Computed values

r²SCAN run on Ce2CdO2Se2 (space group P4_2/nmc, No. 137) finished: electrons per atom (filled shells, Ce 5d) = 1.3, band centre from the valence band top (filled shells, Ce 5d) = -5.16 eV, electrons per atom (filled shells, Ce 4f) = 1.2, band centre from the valence band top (filled shells, Ce 4f) = -0.67 eV, electrons per atom (filled shells, Cd 4d) = 10, band centre from the valence band top (filled shells, Cd 4d) = -9.98 eV
r²SCAN+rVV10 run on C3H8CuN2O4 (space group P2_1/c, No. 14) finished: electrons per atom (filled shells, N 2p) = 2.9, band centre from the valence band top (filled shells, N 2p) = -7.12 eV, electrons per atom (filled shells, H 1s) = 0.6, band centre from the valence band top (filled shells, H 1s) = -5.66 eV, electrons per atom (filled shells, Cu 3d) = 9.3, band centre from the valence band top (filled shells, Cu 3d) = -2.07 eV
r²SCAN run on ScNbRh2Bi2 (space group Pmn21) finished: electrons per atom (filled shells, Sc 3d) = 1.8, band centre from the valence band top (filled shells, Sc 3d) = -1.95 eV, electrons per atom (filled shells, Nb 4d) = 4.1, band centre from the valence band top (filled shells, Nb 4d) = -2.48 eV, electrons per atom (filled shells, Rh 4d) = 8.4, band centre from the valence band top (filled shells, Rh 4d) = -2.93 eV
r²SCAN run on AgGa6Al (space group P-1, No. 2) finished: electrons per atom (filled shells, Al 3p) = 2.1, band centre from the Fermi level (filled shells, Al 3p) = -4.18 eV
r²SCAN run on Y2(SeO3)3 (space group P6_3/m, No. 176) finished: electrons per atom (filled shells, Y 4d) = 1.2, band centre from the valence band top (filled shells, Y 4d) = -2.83 eV, electrons per atom (filled shells, Se 4p) = 2.1, band centre from the valence band top (filled shells, Se 4p) = -4.36 eV, electrons per atom (filled shells, O 2p) = 4.9, band centre from the valence band top (filled shells, O 2p) = -2.12 eV
r²SCAN run on Sc2CoPtGa4 (space group Amm2, No. 38) finished: electrons per atom (filled shells, Ga 4s) = 1.1, band centre from the Fermi level (filled shells, Ga 4s) = -6.86 eV, electrons per atom (filled shells, Ga 4p) = 2.4, band centre from the Fermi level (filled shells, Ga 4p) = -3.32 eV
r²SCAN run on La5InSn3 (space group P63/mcm) finished: electrons per atom (filled shells, In 5p) = 1.7, band centre from the Fermi level (filled shells, In 5p) = -1.65 eV, electrons per atom (filled shells, Sn 5s) = 1.4, band centre from the Fermi level (filled shells, Sn 5s) = -6.84 eV, electrons per atom (filled shells, Sn 5p) = 2.9, band centre from the Fermi level (filled shells, Sn 5p) = -1.50 eV
r²SCAN+rVV10 run on Ba2CdThTe5 (space group Cmc2_1, No. 36) finished: electrons per atom (filled shells, Ba 5p) = 6.0, band centre from the valence band top (filled shells, Ba 5p) = -12.91 eV, electrons per atom (filled shells, Cd 4d) = 10, band centre from the valence band top (filled shells, Cd 4d) = -8.19 eV, electrons per atom (filled shells, Th 6d) = 2.4, electrons per atom (filled shells, Th 5f) = 0.6
r²SCAN+rVV10 run on Hf5P2Te4 (space group R-3m, No. 166) finished: electrons per atom (filled shells, Te 5p) = 4.3, band centre from the Fermi level (filled shells, Te 5p) = -3.72 eV
r²SCAN run on Mg2Au4Ga (space group C2/m, No. 12) finished: electrons per atom (filled shells, Au 5d) = 9.7, band centre from the Fermi level (filled shells, Au 5d) = -4.91 eV, electrons per atom (filled shells, Ga 4s) = 1.5, band centre from the Fermi level (filled shells, Ga 4s) = -6.86 eV, electrons per atom (filled shells, Ga 4p) = 2.9, band centre from the Fermi level (filled shells, Ga 4p) = -4.05 eV
r²SCAN run on K7SrLu2B15O30 (space group R32, No. 155) finished: electrons per atom (filled shells, K 3p) = 6.0, band centre from the valence band top (filled shells, K 3p) = -11.39 eV, electrons per atom (filled shells, Lu 5d) = 1.2, band centre from the valence band top (filled shells, Lu 5d) = -2.73 eV, electrons per atom (filled shells, Lu 4f) = 14, band centre from the valence band top (filled shells, Lu 4f) = -1.14 eV
r²SCAN run on La2Ni4Ge3Sb (space group P-4m2, No. 115) finished: electrons per atom (filled shells, Ge 4s) = 1.4, band centre from the Fermi level (filled shells, Ge 4s) = -8.80 eV, electrons per atom (filled shells, Ge 4p) = 3.0, band centre from the Fermi level (filled shells, Ge 4p) = -3.13 eV, electrons per atom (filled shells, Sb 5s) = 1.5, band centre from the Fermi level (filled shells, Sb 5s) = -10.24 eV
r²SCAN run on Cu2Si2AsP3 (space group C2, No. 5) finished: electrons per atom (filled shells, Cu 3d) = 9.6, band centre from the Fermi level (filled shells, Cu 3d) = -3.13 eV, electrons per atom (filled shells, Si 3p) = 2.5, electrons per atom (filled shells, As 4s) = 1.6, band centre from the Fermi level (filled shells, As 4s) = -10.98 eV, electrons per atom (filled shells, As 4p) = 3.7
r²SCAN run on LiEuP4O12 (space group C2/c, No. 15) finished: electrons per atom (filled shells, O 2p) = 5.0, band centre from the valence band top (filled shells, O 2p) = -2.70 eV
r²SCAN run on Ti12Ga3Al (space group P4/mmm) finished: electrons per atom (filled shells, Ti 3d) = 2.9, band centre from the Fermi level (filled shells, Ti 3d) = -1.30 eV, electrons per atom (filled shells, Ga 4s) = 1.2, band centre from the Fermi level (filled shells, Ga 4s) = -7.07 eV, electrons per atom (filled shells, Ga 4p) = 2.7, band centre from the Fermi level (filled shells, Ga 4p) = -2.63 eV
r²SCAN run on C14 WFe2 finished: electrons per atom (filled shells, W 5d) = 5.1, band centre from the Fermi level (filled shells, W 5d) = -2.66 eV, electrons per atom (filled shells, Fe 3d) = 6.7, band centre from the Fermi level (filled shells, Fe 3d) = -2.85 eV
r²SCAN run on Yb6Cu16Al7 (space group Fm-3m, No. 225) finished: electrons per atom (filled shells, Yb 5d) = 2.2, band centre from the Fermi level (filled shells, Yb 5d) = -2.79 eV, electrons per atom (filled shells, Yb 4f) = 13.6, band centre from the Fermi level (filled shells, Yb 4f) = -0.66 eV, electrons per atom (filled shells, Cu 3d) = 9.7, band centre from the Fermi level (filled shells, Cu 3d) = -3.32 eV
r²SCAN run on Ti3Cu4Sn4 (space group Immm) finished: electrons per atom (filled shells, Ti 3d) = 2.9, band centre from the Fermi level (filled shells, Ti 3d) = -1.56 eV, electrons per atom (filled shells, Cu 3d) = 9.7, band centre from the Fermi level (filled shells, Cu 3d) = -3.81 eV, electrons per atom (filled shells, Sn 5s) = 1.4, band centre from the Fermi level (filled shells, Sn 5s) = -8.42 eV
r²SCAN run on BaPdSn2 (space group Cmcm, No. 63) finished: electrons per atom (filled shells, Sn 5p) = 3.0, band centre from the Fermi level (filled shells, Sn 5p) = -2.28 eV
r²SCAN run on Ta2Si (space group Pnma, No. 62) finished: electrons per atom (filled shells, Ta 5d) = 4.1, band centre from the Fermi level (filled shells, Ta 5d) = -2.74 eV, electrons per atom (filled shells, Si 3p) = 2.9, band centre from the Fermi level (filled shells, Si 3p) = -4.11 eV
r²SCAN run on Zn5Al4 (space group I4/mmm, No. 139) finished: electrons per atom (filled shells, Zn 3d) = 9.9, band centre from the Fermi level (filled shells, Zn 3d) = -7.97 eV, electrons per atom (filled shells, Al 3p) = 2.7, band centre from the Fermi level (filled shells, Al 3p) = -4.47 eV
r²SCAN run on La3RhCu2In3 (space group P-62m, No. 189) finished: electrons per atom (filled shells, Cu 3d) = 9.7, band centre from the Fermi level (filled shells, Cu 3d) = -3.16 eV, electrons per atom (filled shells, In 5s) = 1.1, band centre from the Fermi level (filled shells, In 5s) = -5.62 eV, electrons per atom (filled shells, In 5p) = 2.1, band centre from the Fermi level (filled shells, In 5p) = -2.13 eV
r²SCAN run on Zr4GeC2Sb (space group P-6m2, No. 187) finished: electrons per atom (filled shells, Zr 4d) = 3.0, electrons per atom (filled shells, Ge 4s) = 1.5, band centre from the Fermi level (filled shells, Ge 4s) = -8.57 eV, electrons per atom (filled shells, Ge 4p) = 2.8, band centre from the Fermi level (filled shells, Ge 4p) = -2.58 eV, electrons per atom (filled shells, C 2p) = 3.3
r²SCAN run on Sc2CoNiGa10 (space group P4/mmm, No. 123) finished: electrons per atom (filled shells, Ga 4s) = 1.1, band centre from the Fermi level (filled shells, Ga 4s) = -6.93 eV, electrons per atom (filled shells, Ga 4p) = 2.1, band centre from the Fermi level (filled shells, Ga 4p) = -4.15 eV